DFT-r2SCAN predicts that tetragonal CrFe5Pd2 (space group No. 139) (remark: doubtful: the cells may be in different spin or electronic states, so their differences needn't come from the stated change) has a net magnetic moment μ of 2.36 μB/atom. optPBE-vdW gives hexagonal manganese disulfide (MnS2) (space group No. 186) ((0001) plane strained biaxially by -2.4%) a net magnetic moment μ of 0.94 μB/atom. PET-OMat-S (machine-learned potential) gives monoclinic ordered SnS0.1Se0.1Te0.8 (space group No. 12) a formation energy of -0.30 eV per atom. DFT-PBEsol predicts that triclinic BaAu2SnSeO3 (space group No. 1) has a volume of 20.8 Å^3/atom. AK13 gives cubic Ca3GeO5 (space group No. 215) (at the lattice parameters of Sr3GeO5) (remark: doubtful) a hole effective mass (harmonic mean over directions) of 2.584 m_e. DFT-HSE06 gives trigonal Sc2GaF9 (space group No. 164) (under uniaxial strain of -2.4% in the [0001] direction) a computed minimum direct band gap of 9.058 eV, a strain energy of 1.994 meV atom⁻¹ and a σ (uniaxial, tension positive) of -1.502 GPa. OFR2 predicts that cubic Ru7Al (space group No. 225) (remark: doubtful) has an electronic DOS in a window of about ±0.2 eV centered on the Fermi energy of 1.151 states/eV per atom. Stillinger-Weber (force field) gives rhombohedral ordered Zn0.6Hg0.4Se (space group No. 160) (remark: without LO-TO splitting) a highest phonon wavenumber at q = 0 (without LO–TO splitting) of 326 cm⁻¹. rigid-ion Morse (force field) gives tetragonal ordered Ba0.5Ca0.5SnO3 (space group No. 123) an incompressibility of 156 GPa. DFT-HSE06 predicts that tetragonal ordered SnCdS1.5Te0.5 (space group No. 99) (at the lattice parameters of Pb2Cd2S3Te) has an electronic DOS in a window of about ±0.2 eV centered on the Fermi energy of 0.033 states/eV per atom. DFT-r2SCAN gives orthorhombic Ru4CoNi3 (space group No. 44) (at 10 GPa) an electronic DOS in a window of about ±0.2 eV centered on the Fermi energy of 0.988 states/eV per atom, a degree of spin polarisation around EF of 6.02 % and a highest spin magnetic moment among all atomic sites of 1.675 μ_B. HSE06+D3(BJ) gives monoclinic C3H6N2S (space group No. 14) (at 0.5 GPa) a computed energy gap of 4.86 eV.